When interstitial Mn in diamond cubic silicon is calculated with r2SCAN with HSE06 band edges (remark: a lower state may be missing; less sure for a partly filled d or f shell; a charge may not be stable), the (+1/+2) CTL above the VBM is 0.28 eV and the (+1/+2) CTL below the CBM is 0.87 eV. When Si (Fd-3m) is measured, the defect level above the valence band is 0.27 eV (for Mn, double donor, interstitial, activation energy) and the defect level above the valence band is 0.25 eV (for Mn, double donor +/++, interstitial).

We ran G0W0@r2SCAN + r2SCAN+rVV10 relaxation energies on Li incorporated on the W sublattice in 2H-tungsten diselenide (remark: a lower state may be missing; a doubtful quasiparticle; not converged with the cell's size; not checked against measurements) and found that its (-1/0) CTL above the VBM is 0.52 eV.

We ran rev-vdW-DF2 on substitutional Mo at one Te site next to a vacant Te site in the same Te plane of freestanding single-layer 2H-MoTe₂ (remark: the same atoms are lower as another defect; such values missed their lab check) and found that its (0/+1) CTL above the VBM is 0.14 eV, its (0/+1) CTL below the CBM is 0.97 eV, its defect level ε(+1/0) with respect to the vacuum level is -4.94 eV, its (-1/0) CTL above the VBM is 0.79 eV, its (-1/0) CTL below the CBM is 0.32 eV and its defect level ε(0/-1) with respect to the vacuum level is -4.29 eV.

When single Zr vacancy in a freestanding 1T-ZrS₂ monolayer is calculated with rev-vdW-DF2 (remark: one charge is never the lowest in HSE06 (negative U); such values missed their lab check), the (-1/0) CTL above the VBM is 1.26 eV, the (-1/0) CTL below the CBM is -0.12 eV, the defect level ε(0/-1) with respect to the vacuum level is -5.33 eV, the (-2/-1) CTL above the VBM is 0.79 eV, the (-2/-1) CTL below the CBM is 0.35 eV and the defect level ε(-1/-2) with respect to the vacuum level is -5.81 eV.